Simulation summary

| crystal | method | dTS(Ni-I), breaking bond [angstrom] | TS imaginary mode frequency with a frozen slab (absolute value) [cm⁻¹] | net QTAIM charge on the adsorbate in the transition state [e] | ΔZPE‡ (forward) [eV] |
|---|---|---|---|---|---|
| the reaction NiI* → Ni* + I* on Al-terminated NiAl(100) | rev-vdW-DF2 | 4.00 | 13 | -2.35 | -0.01 |